Si: silicon with 2 B and 1 N added, and 2 Si removed, in charge state −1, structure cb2094; PBEsol; energy relative to the initial configuration: -0.31 eV